Simulation summary

r2SCAN with HSE06 band edges predicts that a crystalline TaZrN$_2$ gate electrode on Al$_2$O$_3$, with 4.5 interfacial O atoms per nm² (remark: a learned potential made the glass; doubtful) has a hole injection barrier of 3.621 eV.
r2SCAN with HSE06's opening predicts that amorphous SiO2/largely crystalline HfO2 with an oxide layer of 75% Sn and 25% Li (remark: a learned potential made the glass) has a calculated E$_g$(slab) of 3.790 eV.
r2SCAN with hybrid band edges predicts that the GaN/Al$_{0.9}$Si$_{0.1}$O$_{0.34}$N$_{0.8}$ interface (remark: a learned potential made the glass) has a valence band offset (barrier for holes) of -0.315 eV.
r2SCAN+rVV10 predicts that Fm-3m VN(100) on F-43m AlAs(100) (remark: this method failed a lab check: work of separation) has a separation work of 1.37 J m-2.